Computed values

Ir1 Pt1 Rh1 (P4/nmm); r2SCAN meta-GGA; intensity reflection coefficient at 450 nm 75 %; intensity reflection coefficient at 550 nm 79 %; intensity reflection coefficient at 633 nm 79 %; intensity reflection coefficient at 650 nm 80 %
TiZnAl6 (P4/mmm); r2SCAN meta-GGA; intensity reflection coefficient at 450 nm 70 %; intensity reflection coefficient at 550 nm 71 %; intensity reflection coefficient at 633 nm 69 %; intensity reflection coefficient at 650 nm 69 %